- WOCl₄ + Ga(CH₃)₃ → WO(CH₃)Cl₃ + Ga(CH₃)₂Cl TS (ligand exchange, gas phase), singlet path, step 2 of 2: ωB97X-D3(BJ) r(Ga–Cl) for the bond made in the reaction 2.24 Å, Mayer bond order of the new Ga–Cl bond made by the reaction 0.73